DFT results

| Crystal | Case | Theory | Remark | Result |
|---|---|---|---|---|
| Mo(C$_6$H$_6$)(NH$_3$)* → Mo(C$_6$H$_6$)* + NH$_3$* on the Mo/N-terminated β-Mo$_2$N(001) surface | - | harmonic transition-state theory on r2SCAN+rVV10//rev-vdW-DF2 | the same calculation in rev-vdW-DF2 missed its lab check on barriers; close to its periodic image, so may depend on the cell's size | log₁₀ of the forward rate constant k$_f$ (s⁻¹) at 200 °C 5.4; log₁₀ of the forward rate constant k$_f$ (s⁻¹) at 300 °C 6.7; log₁₀ of the forward rate constant k$_f$ (s⁻¹) at 400 °C 7.6 |
| SiF(CH$_3$)$_2$* → Si(CH$_3$)$_2$* + F* on Ru(0001) | - | harmonic transition-state theory on optB88-vdW//rev-vdW-DF2 | the same calculation in rev-vdW-DF2 missed its lab check on barriers | log₁₀ of the forward rate constant k$_f$ (s⁻¹) at 200 °C 3.5; log₁₀ of the forward rate constant k$_f$ (s⁻¹) at 300 °C 5.2; log₁₀ of the forward rate constant k$_f$ (s⁻¹) at 400 °C 6.4; 300 °C reverse rate constant per site at unit coverages, log10(k/s⁻¹) 10.2 |
| reaction acac* → CH3C(O)CHC(CH2)O* + H* on Ni/Si-terminated NiSi(010) (axes b < a < c) | acac: acetylacetonate | harmonic transition-state theory on r2SCAN+rVV10//rev-vdW-DF2 | the same calculation in rev-vdW-DF2 missed its lab check on barriers | log₁₀ of the forward rate constant k$_f$ (s⁻¹) at 200 °C 1.7; log₁₀ of the forward rate constant k$_f$ (s⁻¹) at 300 °C 3.6; log₁₀ of the forward rate constant k$_f$ (s⁻¹) at 400 °C 5.0; 300 °C reverse rate constant per site at unit coverages, log10(k/s⁻¹) 1.9 |
| the reaction CH2OH* → CH2* + OH* on Al/Sc-terminated Al3Sc(111) | - | harmonic transition-state theory on optB88-vdW//rev-vdW-DF2 | the same calculation in rev-vdW-DF2 missed its lab check on barriers | log₁₀ of the forward rate constant k$_f$ (s⁻¹) at 200 °C 8.0; log₁₀ of the forward rate constant k$_f$ (s⁻¹) at 300 °C 8.8; log₁₀ of the forward rate constant k$_f$ (s⁻¹) at 400 °C 9.4; 300 °C reverse rate constant per site at unit coverages, log10(k/s⁻¹) -9.1 |
| bond scission of adsorbed Al(C$_2$H$_5$)Cl that gives AlCl* and C$_2$H$_5$* on the Al-terminated (100) surface of RuAl | - | harmonic transition-state theory on RPBE//rev-vdW-DF2 | - | log₁₀ of the forward rate constant k$_f$ (s⁻¹) at 200 °C 4.7; log₁₀ of the forward rate constant k$_f$ (s⁻¹) at 300 °C 6.1; log₁₀ of the forward rate constant k$_f$ (s⁻¹) at 400 °C 7.1; 300 °C reverse rate constant per site at unit coverages, log10(k/s⁻¹) 8.2 |
| CH* + O* → OH* + C* on the Pt(111) surface | - | harmonic transition-state theory on r2SCAN+rVV10//rev-vdW-DF2 | the same calculation in rev-vdW-DF2 missed its lab check on barriers | log₁₀(k$_1$/s⁻¹), forward step, per site with θ = 1 for each adsorbed reactant, T = 200 °C -8.3; log₁₀(k$_1$/s⁻¹), forward step, per site with θ = 1 for each adsorbed reactant, T = 300 °C -4.5; log₁₀(k$_1$/s⁻¹), forward step, per site with θ = 1 for each adsorbed reactant, T = 400 °C -1.8; 300 °C reverse rate constant per site at unit coverages, log10(k/s⁻¹) -0.9 |
| reaction SiN(C(CH3)(NCH(CH3)2))(CH(CH3)2)* → iPr-amd* + Si* on Ni-terminated δ-Ni2Si(100) (axes b < a < c) | iPr-amd: N,N'-diisopropylacetamidinate | harmonic transition-state theory on RPBE//rev-vdW-DF2 | the surface itself rearranges | log₁₀ of the forward rate constant k$_f$ (s⁻¹) at 200 °C -1.7; log₁₀ of the forward rate constant k$_f$ (s⁻¹) at 300 °C 0.8; log₁₀ of the forward rate constant k$_f$ (s⁻¹) at 400 °C 2.5; 300 °C reverse rate constant per site at unit coverages, log10(k/s⁻¹) 5.5 |
| surface reaction SiBr$_3$CH$_3$(a) → SiBr$_2$CH$_3$(a) + Br(a) on the Si termination of TiSi(210) (unit cell axes b < c < a) | - | harmonic transition-state theory on r2SCAN+rVV10//rev-vdW-DF2 | the same calculation in rev-vdW-DF2 missed its lab check on barriers | log₁₀ of the forward rate constant k$_f$ (s⁻¹) at 200 °C 10.1; log₁₀ of the forward rate constant k$_f$ (s⁻¹) at 300 °C 10.5; log₁₀ of the forward rate constant k$_f$ (s⁻¹) at 400 °C 10.8; 300 °C reverse rate constant per site at unit coverages, log10(k/s⁻¹) -3.4; log10 γ at 300 °C, γ = reaction probability per gas-surface collision -0.2 |
| the reaction SiF2I* → SiFI* + F* on Si/Ti-terminated C54-TiSi2(131) (axes a < b < c) | - | harmonic transition-state theory on RPBE//rev-vdW-DF2 | - | log₁₀ of the forward rate constant k$_f$ (s⁻¹) at 200 °C 7.1; log₁₀ of the forward rate constant k$_f$ (s⁻¹) at 300 °C 8.0; log₁₀ of the forward rate constant k$_f$ (s⁻¹) at 400 °C 8.7; 300 °C reverse rate constant per site at unit coverages, log10(k/s⁻¹) 2.3 |
| dissociation of adsorbed BO into adsorbed B and O on Co/Si-terminated CoSi(100) | - | harmonic transition-state theory on rev-vdW-DF2 | this method missed its lab check on barriers | log₁₀ of the forward rate constant k$_f$ (s⁻¹) at 200 °C -4.2; log₁₀ of the forward rate constant k$_f$ (s⁻¹) at 300 °C -1.3; log₁₀ of the forward rate constant k$_f$ (s⁻¹) at 400 °C 0.8; 300 °C reverse rate constant per site at unit coverages, log10(k/s⁻¹) 11.0 |
| CH$_3$CH$_2$CH$_2$CH$_2$* → CH$_3$CH$_2$CHCH$_2$* + H* on Rh(111) | - | harmonic transition-state theory on optB88-vdW//rev-vdW-DF2 | the same calculation in rev-vdW-DF2 missed its lab check on barriers | log₁₀ of the forward rate constant k$_f$ (s⁻¹) at 200 °C 9.1; log₁₀ of the forward rate constant k$_f$ (s⁻¹) at 300 °C 9.8; log₁₀ of the forward rate constant k$_f$ (s⁻¹) at 400 °C 10.3; 300 °C reverse rate constant per site at unit coverages, log10(k/s⁻¹) 6.9 |
| the reaction SiH2I2* → SiHI2* + H* on Cu(111) | - | harmonic transition-state theory on r2SCAN+rVV10//rev-vdW-DF2 | the same calculation in rev-vdW-DF2 missed its lab check on barriers; an adsorbate has partly split; the barrier may be far too high, as the path may not begin at the reactant's lowest pose; it probably has a faster way to split; only an estimate, as no saddle converged; a reactant or product has no intact minimum | log₁₀ of the forward rate constant k$_f$ (s⁻¹) at 200 °C 8.5; log₁₀ of the forward rate constant k$_f$ (s⁻¹) at 300 °C 9.3; log₁₀ of the forward rate constant k$_f$ (s⁻¹) at 400 °C 9.9 |
| the reaction Ta(CH3)3Cl2* + H* → Ta(CH3)3Cl* + HCl* on Al-terminated Al3Ta(110) | - | harmonic transition-state theory on rev-vdW-DF2 | this method missed its lab check on barriers; an adsorbed state has a lower form, perhaps behind a barrier; only an estimate, as no saddle converged | log₁₀(k$_1$/s⁻¹), forward step, per site with θ = 1 for each adsorbed reactant, T = 200 °C 5.3; log₁₀(k$_1$/s⁻¹), forward step, per site with θ = 1 for each adsorbed reactant, T = 300 °C 6.4; log₁₀(k$_1$/s⁻¹), forward step, per site with θ = 1 for each adsorbed reactant, T = 400 °C 7.2 |
| the reaction CHC* → CH* + C* on Mo(110) | - | harmonic transition-state theory on optB88-vdW//rev-vdW-DF2 | the same calculation in rev-vdW-DF2 missed its lab check on barriers | log₁₀ of the forward rate constant k$_f$ (s⁻¹) at 200 °C -0.2; log₁₀ of the forward rate constant k$_f$ (s⁻¹) at 300 °C 2.2; log₁₀ of the forward rate constant k$_f$ (s⁻¹) at 400 °C 3.9; 300 °C reverse rate constant per site at unit coverages, log10(k/s⁻¹) 1.6 |
| Ti(NH$_2$)I$_3$* → Ti(HI)(NH)I$_2$* on N/Ti-terminated TiN(100) | - | harmonic transition-state theory on optB88-vdW//rev-vdW-DF2 | the same calculation in rev-vdW-DF2 missed its lab check on barriers | log₁₀ of the forward rate constant k$_f$ (s⁻¹) at 200 °C -10.4; log₁₀ of the forward rate constant k$_f$ (s⁻¹) at 300 °C -6.1; log₁₀ of the forward rate constant k$_f$ (s⁻¹) at 400 °C -3.1; lg(k$_{rev}$/s⁻¹) at 300 °C 11.0 |
| MoSi2(10-11) surface reaction SiClCH3* → SiCH3* + Cl* (hexagonal crystal structure, Si-terminated slab) | - | harmonic transition-state theory on r2SCAN+rVV10//rev-vdW-DF2 | the same calculation in rev-vdW-DF2 missed its lab check on barriers; the saddle has no imaginary mode on a rigid slab; the surface itself rearranges | log₁₀ of the forward rate constant k$_f$ (s⁻¹) at 200 °C 10.7; log₁₀ of the forward rate constant k$_f$ (s⁻¹) at 300 °C 10.9; log₁₀ of the forward rate constant k$_f$ (s⁻¹) at 400 °C 11.1; 300 °C reverse rate constant per site at unit coverages, log10(k/s⁻¹) 5.8 |